- Y₄Pd₃Al (Pmm2): DFT-r2SCAN Y 4d PDOS at EF (states/eV/Y atom) 0.82, Pd 4d PDOS at EF (states/eV/Pd atom) 0.095, Al 3p PDOS at EF (states/eV/Al atom) 0.57